DFT results

crystal & symmetry & system & functional & remark & result & measured \\
\hline
Hf3Sb & P1 & Bi substituting for Sb, 1 in 8 & HSEsol & - & density of states within about 0.4 eV of the Fermi level 0.471 states/eV per atom & - \\
CMgN2 & R-3m & (11-20) facet, thickness t = 4.9 Å & PBEsol & - & calculated smallest direct gap 3.140 eV & - \\
ordered In0.2Al0.8P0.4As0.6 & Imm2 & magnesium atom occupying an aluminum lattice site (site 1 of 4), substitution level 1/12 & mBEEF & doubtful: it includes the strain energy of another functional's geometry & substitution energy 1.01 eV & - \\
AsCoV & - & (110)-oriented slab, ~8 Å thick, indexed on the ordered crystal's axes, outermost Co replaced by Fe & PBEsol & - & magnetic moment 0.14 μB per atom & - \\
BaCo2S3 & Cmcm & arsenic atom occupying a sulfur lattice site (4-fold site), substitution level 1/12 & HSE06 & doubtful: it includes the strain energy of another functional's geometry & substitution energy 2.14 eV & - \\
IrRhNi2Al4 & - & (11-20) film, about 8 Å thick ({110} on the underlying cubic axes), with Ga for the outermost Al & r2SCAN & - & work function 4.93 eV & - \\
IrNi7 & Fm-3m & indium atom occupying an iridium lattice site, substitution level 1/4 & rev-vdW-DF2 & doubtful & net spin moment of the cell 18.16 μB & - \\
Cu2O & Pn-3m & ruthenium atom occupying a copper lattice site, substitution level 1/16 & HSE06 & - & calculated widest gap near the Fermi level 0.916 eV; calculated gap between filled and empty levels 0.916 eV; net spin moment of the cell 3 μB; largest spin moment on one atom 2.058 μB & undoped Cu2O (Pn-3m): band gap 2.2 eV (direct) \\
Sc4IrCo2 & R-3m & neutral Ir-on-Sc antisite (11-fold site), 28-atom cell, from the pure elements & r2SCAN+rVV10 & - & formation energy 0.10 eV & - \\
As5Ga6P & Pm & silicon atom occupying a gallium lattice site (site 3 of 6), substitution level 1/12 & HSE06 & - & calculated widest gap near the Fermi level 1.044 eV; calculated gap between filled and empty levels 0.000 eV & - \\
Mg4Se3SnTe2 & Cm & - & HSE06 & - & calculated band gap 0.83 eV & - \\
EuZnIn & Imm2 & - & PET-OMat-S (machine-learned potential) & - & energy of mixing from EuIn2 and EuZn2 in the Imma structure -15.40 meV/atom & - \\
CoMn4Ni3 & Fmm2 & - & r2SCAN & not the ground state; doubtful & formation energy 0.31 eV per atom & - \\
Hf3Zr4N7 & R3 & C substituting for N (site 2 of 3), 1 in 14 & r2SCAN & - & density of states within about 0.4 eV of the Fermi level 0.313 states/eV per atom & - \\
ordered W0.25Mo0.75 & Pm-3n & neutral molybdenum vacancy, calculated in a cell of 32 atoms & HISS & - & density of states within about 0.4 eV of the Fermi level 0.428 states/eV per atom & - \\
CdGeO3 perovskite & - & (0 0 1) facet, thickness t = 10.5 Å & HSE06 & - & mean distance to the nearest neighbour 1.935 Å; distance between the film's outermost nuclei 9.679 Å; shortest distance between two atoms 1.774 Å & - \\
Sn2Ge3SeTe4 & R3m & (11-20) surface, 8.7 Å film & LDA & doubtful: it includes the strain energy of another functional's geometry & surface energy 0.42 J/m² & - \\
ordered Sr0.5Ca0.5Ga & - & (010)-oriented slab, ~8 Å thick, indexed on the ordered crystal's axes, outermost Ca replaced by Mg & vdW-DF-C09 & - & work function 2.55 eV & - \\
Al3Ga2PtSc3 & P-62m & (10-10) facet, thickness t = 5.8 Å & HSE12 & - & density of states within about 0.2 eV of the Fermi level 0.859 states/eV per atom & - \\
LuB2C & Pbam & N substituting for C, 1 in 8 & HSE06 & doubtful: it includes the strain energy of another functional's geometry & substitution energy -0.55 eV & - \\
Cd5HgO6 & C2/m & gallium atom occupying a cadmium lattice site (site 2 of 3), substitution level 1/15 & PET-MAD-S 1.6 (machine-learned potential) & - & substitution energy -1.59 eV & - \\
ordered In1.5Ga0.5Al2N3P & Cm & - & r2SCAN & - & formation energy -0.62 eV per atom & - \\
Si4Y3Zn2 & C2/m & (1 1 0) facet, thickness t = 11.3 Å & r2SCAN+D3(BJ) & - & work function 3.56 eV & - \\
Ba2SrRuSb2O6 & P-3m1 & - & MACE-MPA-0 (machine-learned potential) & - & shear modulus (Hill average) 15.81 GPa; Young's modulus (Hill average) 43.94 GPa; elastic constant C11 96.93 GPa; elastic constant C12 54.17 GPa; elastic constant C13 36.81 GPa; elastic constant C33 149.8 GPa & - \\
V4Ni2Pd & Cmmm & - & MACE-MPA-0 (machine-learned potential) & - & transverse speed of sound in a polycrystal 3.164 km/s; elastic Debye temperature 448.1 K & - \\
Nb2Ru3V3 & Cmmm & - & PBEsol & - & volume 14.2 Å³ per atom & - \\
BaLaO6SrTa & Cm & - & WC & - & formation energy -3.30 eV per atom & - \\
NbSi4C5 & I-4m2 & N substituting for C (site 2 of 3), 1 in 25 & HSE06 & doubtful: it includes the strain energy of another functional's geometry & substitution energy -0.79 eV & - \\
NbO4Ti & Cm & neutral oxygen vacancy (site 8 of 9), 36-site supercell, all Δμ = 0 relative to the elemental phases & r2SCAN+rVV10 & doubtful: it includes the strain energy of another functional's geometry & formation energy 6.14 eV & - \\
BaCoSi2 & Pmmn & - & SevenNet-0 (machine-learned potential) & without LO-TO splitting & highest zone-center phonon 353 cm⁻¹ & - \\
Ba3Ga2 & P4/mbm & neutral Ba vacancy (4-fold site), 30-atom cell, Ba-rich & PET-OMat-S (machine-learned potential) & - & formation energy 1.05 eV & - \\
BaPdTe & - & (110)-oriented slab, ~11 Å thick, indexed on the ordered crystal's axes, outermost Ba replaced by Ca & HISS & - & calculated smallest direct gap 1.376 eV & - \\